With PBEsol, we obtain for Co3Ni7 (Amm2, No. 38) (ε_[100] = +2%, uniaxial) a V/N of 10 Å3/atom. With rev-vdW-DF2, we obtain for Se5Te3W4 (P3m1, No. 156) (under biaxial strain of -1% in the (0001) plane) (remark: doubtful: the gap is so narrow that the bands may be inverted) an effective mass of electrons of 0.49 m_e. With MACE-MPA-0 (machine-learned potential), we obtain for NpS2 (P4/nmm, No. 129) an elastic stiffness constant C44 of 52.08 GPa, a νH of 0.289, a longitudinal sound velocity vl (polycrystalline) of 4.104 km s⁻¹, a polycrystalline shear wave velocity of 2.234 km s⁻¹ and a θD from elastic constants of 275.0 K. Calculations on Co2NbGe2 (P4/mbm) with PBEsol yield a Hill shear modulus of 85.81 GPa, a VRH Young's modulus of 226.0 GPa, an elastic stiffness constant C11 of 356.4 GPa, an elastic stiffness constant C12 of 172.4 GPa, an elastic stiffness constant C13 of 99.34 GPa and an elastic stiffness constant C33 of 397.1 GPa. With MACE-MPA-0 (machine-learned potential), we obtain for LaO6Sr2Ta (C2/m, No. 12) a V/N of 16 Å3/atom. With r2SCAN, we obtain for Ge3NiPt5 (Amm2, No. 38) (pressurized to 9 GPa) a N(E) within ~0.2 eV of EF of 0.246 states/eV per atom. Calculations on Ca2Ga2O5 (Ima2, No. 46) (uniaxially strained by +2.4% along [010], zero transverse strain) with HSEsol yield a calculated minimum direct band gap of 3.582 eV and a median optical excitation energy of 10.53 eV. With HSE06, we obtain for strontium oxide (P6_3/mmc, No. 194) ((11-20) in-plane biaxial strain of +2%, no out-of-plane cell relaxation) an onset energy of strong light absorption (abs. coeff. 10/μm) of 5.144 eV, a reflectance R at λ = 589 nm of 8.915 %, a 589 nm refractive index of 1.851, an extinction coefficient κ (λ = 589 nm) of 0.000, a 193 nm refractive index of 2.243 and an extinction coefficient κ (λ = 193 nm) of 0.417. Experimentally, unstrained SrO (rock-salt, Fm-3m) has a refractive index of 1.88 (at 535 nm). With r2SCAN, we obtain for As2In3Sb (P-3m1, No. 164) (ε_[0001] = +1.2%, uniaxial) a N(E) within ~0.2 eV of EF of 0.442 states/eV per atom, a strain energy of 0.726 meV per atom and a σ (uniaxial, tension positive) of 0.853 GPa. Calculations on cubic double perovskite BYNO (under biaxial strain of +2.4% in the (001) plane) with PET-OMAD-S (machine-learned potential) yield a strain energy of 15.67 meV per atom and a ⟨σ∥⟩ (tension positive) of 6.673 GPa. Calculations on hexagonal cadmium sulfide (under biaxial strain of +2% in the (10-10) plane) with PBEsol yield an effective mass of electrons of 0.11 m_e. As measured, unstrained CdS (hexagonal, P63mc) has an electron mass of 0.21 m_e. Calculations on PdS2I6 (P-1) with HSE06 yield a calculated band gap of 1.5 eV. Calculations on KO4Se (P-1, No. 2) (ε_[100] = +0.75%, uniaxial) with PET-MAD-S 1.6 (machine-learned potential) yield a V/N of 17 Å3/atom. Calculations on In4MnNi5 (P4/mmm, No. 123) with PBEsol yield a crystallographic density Dx of 9.401 g cm⁻³, an average nearest-neighbor distance of 2.630 Å, a lattice parameter a of 3.056 Å, a c-axis length of 15.28 Å and an In-site bond length averaged over the 8 nearest neighbours of 2.682 Å. With LDA, we obtain for BiCu2In2Sb (P-4m2, No. 115) (pressurized to 4 GPa) (remark: doubtful: the k-mesh, or the interpolation on it, may be too coarse) a N(E) within ~0.2 eV of EF of 0.461 states/eV per atom. With PBEsol+SOC, we obtain for O6Ta2V (P4_2/mnm, No. 136) (remark: not the ground state) a total magnetic moment per atom of 0.3 μB per atom. With LDA, we obtain for C4H2N4S4 (C2/c) (at 4.5 GPa) a calculated minimum direct band gap of 2.647 eV. Calculations on CAuClSe (Cmcm) (-0.5% biaxial strain in the (010) plane) with HSE06+D3 yield a d_max from Au to its first coordination shell of 1.883 Å. Calculations on MgMn2SSe2 (Imm2, No. 44) (in the MgZn2SSe2 lattice) with PBEsol+DMFT yield a highest long-lived on-site d-electron moment in the paramagnetic (PM) phase of 4.785 μ_B and a maximum instantaneous local moment of a d shell of 4.807 μ_B. With revTPSS, we obtain for NbO4Tl (P2/c, No. 13) an effective mass of electrons of 0.85 m_e. With r2SCAN+D3(BJ), we obtain for bismuth telluride (P-3m1, No. 164) (under biaxial strain of -1% in the (0001) plane) an effective mass of electrons of 0.14 m_e. When unstrained Bi2Te3 (tetradymite, R-3m) is measured, the electron mass is 0.58 m_e (density-of-states). Calculations on Ag3P11 (Cm, No. 8) (under biaxial strain of -4.5% in the (001) plane) with PBE0 yield a calculated minimum direct band gap of 2.432 eV. Calculations on Mo2FeTe4 (P-1) with HSE06 yield a crystallographic density Dx of 7.306 g cm⁻³, an average nearest-neighbor distance of 2.578 Å, a lattice parameter a of 6.983 Å, a lattice parameter b of 6.985 Å, a c-axis length of 7.119 Å and a Fe-site bond length averaged over the 9 nearest neighbours of 2.635 Å. Calculations on CoNi2Pd6Sn3 (C2/m, No. 12) with r2SCAN yield a crystallographic density Dx of 10.68 g cm⁻³, an average nearest-neighbor distance of 2.732 Å, a lattice parameter a of 9.573 Å, a lattice parameter b of 5.592 Å, a c-axis length of 6.804 Å and a β angle of the conventional unit cell of 90.95 deg.